DFT results

| Compound | Case | Functional | Remark | Result |
|---|---|---|---|---|
| C2Pb3Si | B dopant on a C site (4-fold site) in a sheet, 1 in 8 | GGA-PBEsol | doubtful | workfunction 4.5 eV |
| fcc Ru | - | GGA-PBEsol | - | lattice constant a 3.768 Å |